| compound | space group | method | result |
|---|---|---|---|
| CeBr8 | C2/c, monoclinic | HSE06 | calculated smallest direct gap 1.58 eV; calculated band-gap energy (incl. SOC) 1.49 eV |
| NaAc2WO6 | R-3, rhombohedral | HSE06 | calculated smallest direct gap 1.82 eV |
| AgIrF6 | R-3, rhombohedral | HSE06 | calculated smallest direct gap 1.39 eV |
| FeV2O6 | C2/c | HSE06 | calculated smallest direct gap 1.89 eV |